First-principles data

Compound; Space group; System; Theory; Remark; Result
oxygen interstitial (O_i) in the vicinity of the SiO2–4H-SiC(11-20) interface; -; z = 0.8 Å into a-SiO2 (z = 0 at interface 1), nearest bonded atoms 2 Si at q = +1 and 2 Si at q = -2; HISS; "one site in one model; its rebonding leaves an atom further out short of a bond; the defect moves or rebonds away from this site; a charge may be bound only by the small cell; its depth differs with its charge; the same calculation in HSE06 missed its lab check"; effective correlation energy U (charge 0) 0.34 eV
am-Al2O3 with a surface F concentration of 7.2 at./nm²; -; "C atom (bonded to 3 H and N; one of 4 alike) of intact adsorbed SiMe2(NMe2)2, adsorbed at a surface density of 0.90 × 10¹⁴ per cm²"; HSE06 ΔSCF on r2SCAN+rVV10 geometries; "its lab check passed, but had no case like this; one small patch, and a learned potential made the glass; the surface is metastable, as it has a lower form"; core-level C 1s binding energy (from the vacuum level of the adsorbate-free surface, calibrated to one measured line) 292.63 eV
InF3(01-12); -; "ligand transfer F* + BCl3 → Cl* + BFCl2, which hands Cl to a top In atom (originally bonded to 6 F; already with 2 Cl in place of as many F), 1.17 nm² cell"; RPBE//r2SCAN+rVV10; "not checked against measurements; other bonds change too; the product has a lower form"; "reaction energy (from the separated reactants to the separated products) 0.01 eV; desorption energy of the gaseous product -0.12 eV"
TiN(111) slab capped by a complete O plane in place of the next N plane, with one O–H bond per three capping O atoms; -; "surface O atom (bonded to 3 Ti; accepting an H bond from N; 0.1 Å below the adsorbate-free surface's top heavy atom; one of 3 alike) beside reacted Hf(NMe2)4 (turned into C8H27HfN4 (with H3 from the slab, on O)), adsorbed at a surface density of 0.62 × 10¹⁴ per cm²"; PBEsol ΔSCF on r2SCAN+rVV10 geometries; "its lab check passed, but had no case like this; an idealized termination; other products may be lower; the hole is probably overscreened in this small cell"; core-level O 1s binding energy (from the Fermi level, calibrated to one measured line) 530.61 eV
nitrogen on the oxygen site near the interface of a-SiO2 on a-InGaZnO4; -; at a depth of 6.5 Å in amorphous InGaZnO4 from interface 1, with 1 Ga, 1 In and 1 Zn nearest neighbors; TASK; "one site in one model; includes a wider rearrangement of the stack; not converged with the cell's size; an unsure charge correction; the same calculation in HSE06 missed its lab check"; effective correlation energy U (charge +3) -1.35 eV
amorphous HfO2 on monolayer WS2; -; "O atom (bonded to 2 Hf at 1.94 to 1.99 Å with an angle of 107°; 2.5 Å from the defect's centre; 1.1 Å into the amorphous HfO2 from the interface) at an O vacancy (charge 0; 3.2 Å into the amorphous HfO2 from the interface) in a stack"; r2SCAN ΔSCF on HSE06+D3(BJ) geometries; "atoms' shifts narrowly missed their lab check; one small model of the interface"; core-level O 1s binding-energy shift (relative to the mean line inside the amorphous HfO2 without the defect) -0.99 eV
Cl-substituted 2H-WSe2 (P63/mmc, 2.08% of Se replaced, N_Cl = 6.7×10²⁰ cm⁻³); -; ordered uncharged dopants in a bulk layered crystal, r2SCAN+rVV10-optimized lattice of the undoped material, spin-orbit effects ignored; LAK on r2SCAN+rVV10 geometries; the same calculation in HSE06 missed its lab check; computed change in the band gap (undoped host with as many electrons in jellium) 0.001 eV
cleavage of the Si-H bond of Si(OSiH3)(SiH3)2-H by H2O with NH3 assistance in water (model of the native oxide of Si); -; associative pathway, 3 additional explicit waters, etchant concentration 1 mol/L; ωB97M-V/SMD//B3LYP-D4; "this method missed its lab check; the change with temperature is unreliable"; "Gibbs energy barrier at 80 °C (largest rise from the reactants or any minimum reached first) 78.6 kJ/mol; log10 of the Eyring rate per bond in s⁻¹ (80 °C, 1 mol/L of etchant) 1.2"
amorphous Ga-Zn mixed oxide with a molar Ga-to-Zn ratio of 1:1; -; "Zn atom (bonded to 4 O; 3.33 Å from the defect) at interstitial H (charge -1; as a hydroxyl; nearest metals Zn at 2.3 Å, Zn at 2.4 Å, Ga at 2.6 Å, Zn at 2.9 Å and Ga at 2.9 Å)"; LAK on r2SCAN geometries; "such values missed their lab check; a learned potential made the glass; metals trap two of the electrons; includes a lasting rearrangement of the glass"; quadrupole coupling C_Q of ⁶⁷Zn 37.2 MHz
AlN; -; Li on the Al site paired with interstitial H, charge -1, C3v symmetry, local vibrational mode: the highest of 2, mainly a stretch of N-H; RPBE at r2SCAN's lattice; -; harmonic wavenumber 3527 cm-1
single-layer WSe2; -; one impact of a neutral 5 eV H atom, normal incidence, impact line 0.51 Å from a top Se atom and 1.48 Å from a W atom 1.7 Å below the top, slab at 0 K, at peak force on the projectile; PBEsol on r2SCAN geometries; "not checked against measurements; one trajectory, not a mean"; potential energy (relative to the slab at rest and the projectile far away) 3.57 eV
W(110) with O occupying threefold hollows at half-monolayer coverage, (2×1); -; "band of the W-O stretch of O bonded to Hf and three W (mixed with the Hf-O stretch of O bonded to Hf and three W; Hf-O stretch of O bonded to Hf and two W; the highest in wavenumber of 3 such; one mode per cell) at the reacting site after the step HfCl4 → HfCl3* + Cl*, 1.1 nm² supercell"; PBEsol; the product may have lower forms; mean length of the stretching bonds 2.114 Å
reaction Rh(PF3)* → Rh* + PF3* on Al/Rh-terminated RhAl(110) precovered with 11.9 Al per nm²; -; 1.01 nm² surface supercell; rev-vdW-DF2; this method puts whole depositions too far uphill; reaction energy (each species adsorbed separately) 0.47 eV
non-crystalline In–Ga–Zn oxide with [In]:[Ga]:[Zn] = 2:3:1; -; Ga atom (bonded to 5 O at 1.91 to 1.95 Å), non-defective cell, melt-quench realization 5; HSE06 on r2SCAN geometries; "such values missed their lab check; a learned potential made the glass"; quadrupole coupling C_Q of ⁷¹Ga 11.5 MHz
reactant complex of the gas-phase abstraction Rh(MeCp)(chd) + Cl → Rh(cyclo[CH2CHCHCHCHCH])(MeCp) + HCl; -; "doublet; chd: 1,3-cyclohexadiene"; PBE0-D3(BJ)//ωB97X-D3(BJ); not checked against measurements; enthalpy at 298 K relative to the separated reactants -179.6 kJ/mol
reactant complex of the gas-phase protolysis Ru(MeCp)2 + HCOOH → Ru(HCOO)(MeCp) + MeCpH; -; "singlet; MeCpH: 1-methylcyclopentadiene"; PBE0-D3(BJ)//ωB97X-D3(BJ); not checked against measurements; enthalpy at 298 K relative to the separated reactants -31.2 kJ/mol
TiAlN2; I41/amd; Fe on Ti's site, an ordered alloy; r2SCAN; -; "Bader charge of Fe 1.23 e; magnetic moment of Fe 3.29 μB; relaxation volume 0.0 Å³; shortest Fe-N distance 2.11 Å"
bulk CaF2 crystal; Fm-3m; etch reaction CaF2(s) + 2 HCOOH(g) → Ca(HCOO)2(g) + 2 HF(g); rev-vdW-DF2//r2SCAN+rVV10; only r2SCAN+rVV10 has a lab check's verdict; overall reaction energy per atom removed 3.43 eV
amorphous In-Ga-Zn oxide (In:Ga:Zn = 1:2:1); -; "Ga atom (bonded to 4 O; 3.27 Å from the defect) at interstitial H (charge -1; as a hydroxyl; nearest metals Ga at 2.5 Å, In at 2.7 Å, In at 3.0 Å, Ga at 3.1 Å and Zn at 3.1 Å)"; LAK on r2SCAN geometries; "such values missed their lab check; a learned potential made the glass; it may ionize in a larger cell; metals trap two of the electrons, and in HSE06 such forms are almost never as stable as charge +1; the sign means little, as η is near 1"; quadrupole coupling C_Q of ⁷¹Ga -10.5 MHz
Ge(100)-(2×1):H, one H per surface dimer atom; -; reaction Ge-H* + ZrCp(NMe2)3 → Ge-Zr(C5H5)(NMe2)2* + HNMe2 (ligand exchange on a hydrogen-ended surface), surface cell area 1.28 nm²; transition-state theory on ωB97M-V//r2SCAN+rVV10; "not checked against measurements; a lower path may exist"; "log10 of the rate constant of crossing the barrier in s⁻¹ (from the adsorbed state, 100 °C) 7.1; log10 of the rate constant of crossing the barrier in s⁻¹ (from the adsorbed state, 200 °C) 8.3; log10 of the rate constant of crossing the barrier in s⁻¹ (from the adsorbed state, 300 °C) 9.1; log10 of the rate constant of crossing the barrier in s⁻¹ (from the adsorbed state, 400 °C) 9.7"
MoSi2; I4/mmm, tetragonal; brittle cleavage along a (001) sheet of Al solutes occupying Mo lattice sites, C11b, Al areal density 2.44 atoms/nm², i.e. 1 per 4 primitive cells of the cleavage plane, no net charge, cleavage between layers separated by 1.33 Å, symmetric Si termination; PBEsol on rescaled r2SCAN geometries; not checked against measurements; "change in the rigid work of separation per Al atom (from the pure crystal's) -1.75 eV; peak traction (in rigid separation, estimated at r2SCAN's peak opening) 32.1 GPa; relative change in the peak traction (from the pure crystal's, estimated at r2SCAN's peak opening) -10.4 %"
GaN; -; interstitial Fe, orientation-averaged, defect charge +2, spin moment 4 μ_B, concentration 1·10²⁰ cm⁻³, neglecting scattering by free electrons and holes; PBEsol (partly with r2SCAN force constants) + T-matrix and Boltzmann transport; "the same calculation in r2SCAN missed its lab check on dopants that give free carriers; the defect's scattering is probably a little low; leaves out scattering by the defect's spin or reorientation"; "lattice thermal conductivity at 200 K 132 W/(m K); lattice thermal conductivity at 400 K 70.7 W/(m K); lattice thermal conductivity at 600 K 51.2 W/(m K)"
GaAs; F-43m, cubic; interstitial oxygen at the 30° Shockley partial with an gallium core, Burgers vector 1/6⟨112⟩, line along ⟨110⟩, glide plane (111), core structure: glide set, with its core atoms paired along the line, one defect per 16.0 Å of line; HSE06 on r2SCAN geometries; the same calculation in r2SCAN missed its lab check in Si; "binding energy to the dislocation (positive if they attract, Fermi level 0.42 eV above the valence band) 1.40 eV; binding energy to the dislocation (positive if they attract, Fermi level 1.27 eV above the valence band) 1.37 eV"
MgZnSe2; P-4m2, tetragonal; Ge on the Zn site, alloy with an ordered atomic arrangement; r2SCAN+rVV10 with HSE06 band edges; such peaks were too low in GaN; emission peak if radiative (electron capture at charge +1) 1.05 eV